| compound | space group | case | method | result |
|---|---|---|---|---|
| (1 1 0)-oriented LaYGa₂ surface | P4/mmm, No. 123 | 10.2 Å thick film | HSE06 | calculated bandgap energy 0.00 eV |
| Mn₂Fe₂Co₃ | I4/mmm, No. 139 | - | PET-OMat-S (machine-learned potential) | atomic volume 11.3 A^3/atom |
| InTe | R-3m, No. 166 | nanosheet, thickness of 2 layers | vdW-DF2 | IP 5.49 eV |
| CsCl-type CoSi | - | point defect W_Co, 1-in-16 replacement | PBEsol | density of electronic states g(E) within roughly 0.4 eV on either side of the Fermi level 0.629 states/eV per atom; spin polarisation near the Fermi level -26.46 %; total spin magnetic moment of the cell 6.981 μB; highest spin moment of any atom 0.781 μB |